Simulation summary

1. In7 Pd3 (Im-3m, cubic), Cd substitutional on In (4-fold site), 1 in 28: AM05 (remark: doubtful) near-Fermi-level density of states (DOS, window half-width ≈ 0.4 eV) 0.257 states/eV per atom
2. Au2 Cu2 Sb1 Sn1 (I4mm, tetragonal), neutral Au vacancy defect (next to 1 Au, 4 Cu, 4 Sb and 1 Sn), 30-atom cell: GGA-PBEsol near-Fermi-level density of states (DOS, window half-width ≈ 0.4 eV) 0.347 states/eV per atom
3. ordered Ga0.5Al0.5Bi (R3m, rhombohedral), neutral H interstitial defect, 28-atom cell: LDA near-Fermi-level density of states (DOS, window half-width ≈ 0.4 eV) 0.128 states/eV per atom
4. Mg8 Mn1 Ni15 (R-3m, rhombohedral): GGA-PBEsol near-Fermi-level density of states (DOS, window half-width ≈ 0.4 eV) 0.868 states/eV per atom, largest on-site spin moment 2.720 μB
5. beta-Ti3Au, Ni substitutional on Au, 12.5% Ni: WC near-Fermi-level density of states (DOS, window half-width ≈ 0.4 eV) 1.164 states/eV per atom
6. TiAl2 (Cmmm): r2SCAN+SOC near-Fermi-level density of states (DOS, window half-width ≈ 0.4 eV) 0.438 states/eV per atom
7. Ba3 In4 Ir4 (I-42m, tetragonal), neutral Ba vacancy defect, 33-atom cell: r²SCAN near-Fermi-level density of states (DOS, window half-width ≈ 0.4 eV) 0.646 states/eV per atom
8. Ba1 P1 Pd1 (P-6m2, hexagonal), neutral Ba antisite on the Pd site, 24-atom cell: GGA-PBEsol (remark: doubtful) near-Fermi-level density of states (DOS, window half-width ≈ 0.4 eV) 0.379 states/eV per atom
9. Al1 Fe6 Ge1 (P4/mmm, tetragonal), As substitutional on Ge, 1 in 4: r²SCAN near-Fermi-level density of states (DOS, window half-width ≈ 0.4 eV) 0.468 states/eV per atom, spin polarisation in the vicinity of the Fermi level -9.31 %, total spin moment m_s of the cell 60.28 μB, largest on-site spin moment 2.679 μB
10. Rh7 Sb6 Yb4 (Im-3m, cubic): optB86b-vdW near-Fermi-level density of states (DOS, window half-width ≈ 0.4 eV) 0.400 states/eV per atom
11. Co1 Ga5 U1 (P4/mmm, tetragonal), Ni substitutional on Co, 1 in 4: LDA near-Fermi-level density of states (DOS, window half-width ≈ 0.4 eV) 0.954 states/eV per atom
12. ordered YAs0.25Sb0.75 (Cmmm, orthorhombic), Sn substitutional on As, 1 in 4: MVS near-Fermi-level density of states (DOS, window half-width ≈ 0.4 eV) 0.156 states/eV per atom
13. As4 La2 Sc1 Zr1 (P2/m, monoclinic), neutral La antisite on the Sc site, 32-atom cell: HISS near-Fermi-level density of states (DOS, window half-width ≈ 0.4 eV) 0.220 states/eV per atom
14. CoAuSn2 (P-3m1), Cu substituting for Au, 25% Cu: HSEsol near-Fermi-level density of states (DOS, window half-width ≈ 0.4 eV) 0.399 states/eV per atom
15. C1 Ge5 Sn6 (P1, triclinic), Si substitutional on Ge (site 5 of 5), 1 in 10: rMS-RPBEl near-Fermi-level density of states (DOS, window half-width ≈ 0.4 eV) 0.180 states/eV per atom
16. MoIr3 (P63/mmc), Ti substituting for Ir, 1 in 18: SOGGA near-Fermi-level density of states (DOS, window half-width ≈ 0.4 eV) 0.694 states/eV per atom
17. Ag3 Au2 In2 (C2/m, monoclinic): HSE near-Fermi-level density of states (DOS, window half-width ≈ 0.4 eV) 0.234 states/eV per atom
18. Se4 Ti5 (I4/m, tetragonal), Bi substitutional on Ti (7-fold site), 20% Bi: BEEF-vdW near-Fermi-level density of states (DOS, window half-width ≈ 0.4 eV) 0.786 states/eV per atom
19. C1 Ge1 Si8 (Imm2, orthorhombic): GFN1-xTB (tight binding) near-Fermi-level density of states (DOS, window half-width ≈ 0.4 eV) 0.070 states/eV per atom
20. Ag1 Cl6 Cu1 Tl2 (I4/mmm, tetragonal), neutral Cl vacancy defect (site 2 of 2), 30-atom cell: GGA-PBEsol near-Fermi-level density of states (DOS, window half-width ≈ 0.4 eV) 0.281 states/eV per atom
21. Zr3Te2 (I4/mmm): TPSS near-Fermi-level density of states (DOS, window half-width ≈ 0.4 eV) 0.719 states/eV per atom
22. NbWS4 (R3m), neutral Nb-on-W antisite (site 1 of 2), 36-atom cell: optB88-vdW near-Fermi-level density of states (DOS, window half-width ≈ 0.4 eV) 0.464 states/eV per atom
23. Fe8 Ni1 Y3 (R-3m, rhombohedral), neutral Y vacancy defect (16-fold site), 36-atom cell: GGA-PBEsol near-Fermi-level density of states (DOS, window half-width ≈ 0.4 eV) 1.072 states/eV per atom, spin polarisation in the vicinity of the Fermi level -24.80 %, total spin moment m_s of the cell 48.81 μB, largest on-site spin moment 2.293 μB
24. Co8Ge5Si3 (R3): HSE near-Fermi-level density of states (DOS, window half-width ≈ 0.4 eV) 0.308 states/eV per atom